## Ba2CoF6 (I4/mmm), (102) surface, ending in half a plane of F over Ba, from the bulk band edges
r2SCAN+U results
ionization potential: 6.16 eV

## zinc hexathiohypodiphosphate (Zn2P2S6) (C2/m, no. 12), As at the S position, on the 8j site with fractional coordinates 0.25, 0.33, 0.25
r2SCAN+rVV10 with HSE06 band edges results
remark: further charges may be stable
transition level above valence band (+3/0): 0.64 eV
transition level below conduction band (+3/0): 2.54 eV
transition level above valence band (0/-1): 1.23 eV
transition level below conduction band (0/-1): 1.95 eV

## potassium hexafluoroarsenate(V) (KAsF6) (R-3m, no. 166), Ge at the As position
DD-RSH-CAM results
remark: further charges may be stable
transition level above valence band (+1/0): 4.27 eV
transition level below conduction band (+1/0): 8.95 eV
transition level above valence band (0/-1): 5.31 eV
transition level below conduction band (0/-1): 7.90 eV

## SrSnV2O8 (C2/c), Sn on V's site
r2SCAN with HSE06 band edges results
zero phonon line (electron capture at charge 0): 3.08 eV
relaxation energy (electron capture at charge 0): 1.20 eV
mean phonon energy (electron capture at charge 0): 57 meV
classical barrier to nonradiative capture (electron capture at charge 0): 0.73 eV
emission peak if radiative (electron capture at charge 0): 1.88 eV
emission width at 300 K (electron capture at charge 0): 0.69 eV

## La5O12Sn2 (C2/m, no. 12)
DFT-r2SCAN results
states at Fermi level with spin-orbit coupling: 0.51 per eV per atom

## M-diniobium pentoxide(110) surface (I4/mmm, no. 139), outermost layer 4 O, subsurface 3 O, from the bulk band edges
DFT-r2SCAN results
electron affinity: 4.47 eV
lab value: Nb2O5 (phase not stated): electron affinity 4.25 eV (from conduction band minimum versus vacuum)

## low quartz (silicon(IV) oxide), N at the O position neighboring the Li interstitial
DFT-r2SCAN results
remark: the host may rearrange around N_O–Li_i(-2); some electrons of N_O–Li_i(-2) may be the host's own; the host may rearrange around Li_i(-1)
binding energy (positive if they attract) (N_O(-1) + Li_i(-1) → N_O–Li_i(-2)): -0.13 eV

## Mn2RuSi3Ti3(011) surface (Amm2, no. 38), outermost layer Mn, subsurface Si and, on the other side, outermost layer TiMnSi, subsurface Ru
DFT-r2SCAN results
mean surface energy: 2.31 J/m²
mean tensile surface stress averaged over directions: 0.9 N/m

## Zr5Ge2.25Ga0.75 (P6_3/mcm, no. 193), random solid solution
DFT-r2SCAN results
mixing energy: -9.8 meV/atom
interaction parameter: -0.139 eV per shared site
net spin moment: 0.00 μB/atom
density: 6.98 g/cm³
volume above Vegard's law: -0.1 %

## MgCd3S4 (P-43m)
r2SCAN+rVV10 results
nearest neighbours (Mg–S): 2.45 Å
nearest neighbours (Cd–S): 2.53 Å

## Cu2Rb2S4Ti (P4_2/mcm, no. 132), N at the S position, defect formation energy minimized over growth conditions
r2SCAN with HSE06 band edges results
formation energy with Fermi level in mid gap: 2.41 eV

## Ca9CdO10 (C2/m, no. 12), Ca on the Cd site, defect formation energy minimized over growth conditions
r2SCAN with HSE06 band edges results
remark: further charges may be stable
formation energy with Fermi level in mid gap: 0.00 eV

## GeSi7 (P-43m), neutral Si vacancy, site 4e at 0.25 0.25 0.25, Si-rich
DFT-r2SCAN results
formation energy: 3.84 eV

## Rh2Si (Pnma), neutral Si vacancy, Si-rich
DFT-r2SCAN results
formation energy: 3.65 eV

## GaLiO6Si2 clinopyroxene (C2/c, no. 15), Ga on the Si site
DFT-HSE06 results
remark: The perfect crystal gains by a distortion that a defect or a carrier set off in another calculation, so it is probably unstable at 0 K, and these numbers are for the undistorted form
transition level above valence band (0/-1): 1.35 eV
transition level below conduction band (0/-1): 5.17 eV

## hexagonal boron nitride, diffusion of the O_{N}-V_{N} complex, +2 charge state
CCSD(T) embedded in RPA+ results
remark: The guest and the vacancy have formal charges of one sign, so they may repel, and be kept together only by the definition; At the highest saddle the closed shell isn't the lowest electronic state; The region's orbitals weren't clearly set apart from the rest in both structures, so the two regions may not be alike; The program warned of embedding_orbital_count_uncertain; this method missed its lab check
migration barrier (within the (0 0 1) plane): 6.00 eV